Calculated properties

At the DFT (r2SCAN) level, the (001) face of Tl$_{2}$Cu$_{2}$SnS$_{4}$ [Ibam] shows a surface energy σ of 0.16 J/m^2. According to DFT (r2SCAN), the (100) face of B2 HfRu [Pm$\bar{3}$m] has a surface energy σ of 2.70 J/m^2. At the r²SCAN+rVV10 level, the (021) face of Y$_{3}$AlSe$_{6}$ [Cmc2$_{1}$] shows a surface energy σ of 0.67 J/m^2. At the DFT (r2SCAN) level, the (10$\bar{1}$2) face of TiCrAs$_{2}$ [P$\bar{3}$m1] shows a surface energy σ of 1.36 J/m^2. According to DFT (r2SCAN), the (31$\bar{1}$) face of Ag$_{4}$In$_{3}$(AsSe$_{6}$O$_{24}$)(SeO$_{4}$)$_{2}$ [C2/m] (remark: perhaps lowered by a distortion) has a surface energy σ of 0.36 J/m^2. At the DFT (r2SCAN) level, the (111) surface of B20 FeGe [P213] shows a surface energy σ of 1.27 J/m^2. According to DFT (r2SCAN), the (02-21) surface of MnFe3Si4 [R3] has a surface energy σ of 2.05 J/m^2. According to DFT (r2SCAN), the (130) face of Ca$_{2}$Ni$_{9}$Ga [Cmmm] has a surface energy σ of 1.75 J/m^2. According to DFT (r2SCAN), the (10$\bar{1}$2) face of Fe$_{3}$Al$_{2}$Si [P$\bar{3}$m1] has a surface energy σ of 1.77 J/m^2. At the DFT (r2SCAN) level, the (011) surface of Cu11Sb3 [Amm2] shows a surface energy σ of 0.73 J/m^2. According to r²SCAN+rVV10, the (110) face of La$_{16}$OsPd$_{15}$Sb$_{32}$ [I$\bar{4}$2m] has a surface energy σ of 1.05 J/m^2. At the DFT (r2SCAN) level, the (101) surface of In2SnO5 [Pnma] shows a surface energy σ of 1.16 J/m^2. At the DFT (r2SCAN) level, the (100) face of UMgPd$_{6}$ [P4/mmm] shows a surface energy σ of 1.61 J/m^2. At the DFT (r2SCAN) level, a (001)-oriented surface of Ti₃ZnB₄ [Pmmm, #47] shows a surface energy σ of 2.10 J/m^2. According to DFT (r2SCAN), the (001) surface of MgZr2In3 [Cmmm] has a surface energy σ of 1.43 J/m^2. At the DFT (r2SCAN) level, the (011) face of Ag$_{8}$CuHg$_{4}$Ge$_{3}$O$_{16}$ [P1] shows a surface energy σ of 0.31 J/m^2. At the DFT (r2SCAN) level, the (110) face of MnCo$_{6}$Al$_{5}$ [Cmmm] shows a surface energy σ of 2.53 J/m^2. At the DFT (r2SCAN) level, the (120) face of Co$_{6}$Ge$_{2}$Si [Amm2] shows a surface energy σ of 1.59 J/m^2. At the DFT (r2SCAN) level, the (110) face of koutekite (Cu$_{5}$As$_{2}$) shows a surface energy σ of 0.73 J/m^2. At the DFT (r2SCAN) level, the (0001) face of PrMg$_{2}$Ni$_{9}$ [R$\bar{3}$m] shows a surface energy σ of 1.88 J/m^2. At the DFT (r2SCAN) level, the (10$\bar{1}$0) face of LaAlTeO$_{6}$ [P$\bar{3}$1c] shows a surface energy σ of 1.22 J/m^2. At the DFT (r2SCAN) level, the (201) face of Mg$_{2}$Zn$_{11}$ [Pm$\bar{3}$] shows a surface energy σ of 1.00 J/m^2. According to DFT (r2SCAN), the (11-23) surface of Ru4AlGe3 [R3] has a surface energy σ of 1.98 J/m^2. At the DFT (r2SCAN) level, the (20$\bar{2}$1) face of ordered Hf$_{0.5}$Ti$_{1.5}$C [P$\bar{3}$m1] shows a surface energy σ of 2.10 J/m^2.